Computed values

r2SCAN+rVV10 shifted to the HSE06 gap gives C12H8N4O9 (P-1) a static refractive index n(0) of 1.88, an electronic contribution to the dielectric constant of 3.52, a refractive index n (λ = 589 nm) of 1.98, a long-wavelength refractive-index anisotropy of 0.417, a birefringence at 589 nm of 0.526 and an Abbe number (ν_d) of 9.4. DFT (r2SCAN) predicts that V12FeAl3 (Pmmm) has a cell volume per atom of 13.4 Å3/atom.